When CsMnO₆Os (P3̄1m, trigonal) is calculated with DFT (LDA), the near-Fermi-level density of states (DOS, window half-width ≈ 0.4 eV) is 0.441 states/eV per atom, the electron spin polarization in an energy window around EF is 17.97 % and the maximum local spin moment is 1.654 Bohr magnetons.